| crystal | space group | system | theory | remark | ²⁷Al isotropic hyperfine coupling constant [MHz] | ²⁷Al anisotropic hyperfine constant b (A∥ = a + 2b) [MHz] |
|---|---|---|---|---|---|---|
| wurtzite AlN | P63mc | Ti on Al's site next to interstitial H, charge -2, spin 1, about Cs symmetry, nucleus: Al with 4 N at 1.80 to 1.91 Å, 3.15 Å from the atom with the most spin, mean of 2 alike | HSE06 | the isotropic part lacks core polarization | 13.4 | 0.76 |
| α-aluminium oxide | R-3c | Ru interstitial, charge +3, spin 1/2, about C1 symmetry, nucleus: Al with 6 O at 1.85 to 1.99 Å, 3.37 Å from the atom with the most spin, the higher in isotropic coupling's size of 2 such | PBEsol on HSE06 geometries | the isotropic part lacks core polarization | 11.5 | 1.54 |